reaction Ta(CH3O)* → Ta* + CH3O* on N-terminated ε-TaN(10-11)
functional: rev-vdW-DF2
Ta-O bond length in the transition state (breaking bond): 2.74 angstrom
imaginary frequency of the transition state (magnitude, rigid slab): 129 1/cm
q_ads(TS), net Bader charge: 0.38 e
zero-point energy contribution to the forward activation barrier: -0.02 eV